{"compound": "NaLaBe4N4", "space_group": "I422", "system": "neutral N vacancy, N-rich", "method": "r2SCAN", "E_form [eV]": 4.8}
{"compound": "calcite-type indium orthoborate", "system": "point defect V_{In}^{0}, in the indium-rich limit", "method": "r2SCAN", "E_form [eV]": 10.7}
{"compound": "CdBeSiSe4", "space_group": "I-4", "system": "neutral Cd vacancy, Cd-rich", "method": "r2SCAN+rVV10", "E_form [eV]": 2.2}
{"compound": "Ba2CoNbO6", "space_group": "I4/mmm", "system": "point defect V_{O}^{0}, in the oxygen-rich limit", "method": "r2SCAN", "E_form [eV]": 2.6}
{"compound": "BLiO4Si", "space_group": "Pc", "system": "point defect V_{Si}^{0}, in the silicon-rich limit", "method": "r2SCAN", "E_form [eV]": 13.7}
{"compound": "AlNaSe2", "space_group": "I4/mcm", "system": "point defect V_{Al}^{0}, in the aluminum-rich limit", "method": "r2SCAN", "E_form [eV]": 4.9}
{"compound": "Ca3CdS4", "space_group": "C2/m", "system": "point defect V_{Cd}^{0}, in the cadmium-rich limit", "method": "r2SCAN+rVV10", "E_form [eV]": 4.7}
{"compound": "Ba2HfS4", "space_group": "I4/mmm", "system": "point defect V_{S}^{0}, in the sulfur-rich limit", "method": "r2SCAN+rVV10", "E_form [eV]": 2.5}
{"compound": "disodium trisilicate", "space_group": "C2/c", "system": "point defect V_{Si}^{0}, in the silicon-rich limit", "method": "r2SCAN", "E_form [eV]": 11.8}
{"compound": "SnSi4O(AsO4)6", "space_group": "R-3", "system": "neutral O vacancy, O-rich", "method": "r2SCAN", "E_form [eV]": 2.2}
{"compound": "FeLa2LiO6", "space_group": "R-3", "system": "point defect V_{O}^{0}, in the oxygen-rich limit", "method": "r2SCAN+U", "E_form [eV]": 1.8}
{"compound": "scheelite zirconium orthogermanate", "system": "point defect V_{O}^{0}, in the oxygen-rich limit", "method": "r2SCAN", "E_form [eV]": 4.4}
{"compound": "CoO6SbSr2", "space_group": "P-1", "system": "point defect V_{O}^{0}, in the oxygen-rich limit", "method": "r2SCAN", "E_form [eV]": 2.8}
{"compound": "double perovskite barium lutetium tantalate", "system": "point defect V_{O}^{0}, in the oxygen-rich limit", "method": "r2SCAN", "E_form [eV]": 6.9}
{"compound": "L21 GaNi2Sc", "system": "point defect V_{Ni}^{0}, in the nickel-rich limit", "method": "r2SCAN", "E_form [eV]": 0.2}
{"compound": "Sr2InTaO6", "space_group": "P21/c", "system": "neutral O vacancy, O-rich", "method": "r2SCAN", "E_form [eV]": 5.3}
{"compound": "Ag3NbSe4", "space_group": "P-43m", "system": "point defect V_{Se}^{0}, in the selenium-rich limit", "method": "r2SCAN+rVV10", "E_form [eV]": 2.3}
{"compound": "Al4As4GeO18", "space_group": "P1", "system": "point defect V_{O}^{0}, in the oxygen-rich limit", "method": "r2SCAN", "E_form [eV]": 3.0}
{"compound": "InNaO6Si2 clinopyroxene", "system": "point defect V_{In}^{0}, in the indium-rich limit", "method": "r2SCAN", "E_form [eV]": 10.4}
{"compound": "Ba2CrFeO8", "space_group": "P2_1/m", "system": "point defect V_{O}^{0}, in the oxygen-rich limit", "method": "r2SCAN+U", "E_form [eV]": 1.1}
{"compound": "Be4N4Sr3Te", "space_group": "I4/mcm", "system": "point defect V_{N}^{0}, in the nitrogen-rich limit", "method": "r2SCAN", "E_form [eV]": 5.0}
{"compound": "orthorhombic lithium manganese dioxide", "system": "point defect V_{O}^{0}, in the oxygen-rich limit", "method": "r2SCAN+U", "E_form [eV]": 4.1}
{"compound": "lithium bismuthate", "space_group": "C2/m", "system": "point defect V_{O}^{0}, in the oxygen-rich limit", "method": "r2SCAN", "E_form [eV]": 1.7}
{"compound": "MnO6SbSr2", "space_group": "I4/m", "system": "point defect V_{O}^{0}, in the oxygen-rich limit", "method": "r2SCAN+U", "E_form [eV]": 4.0}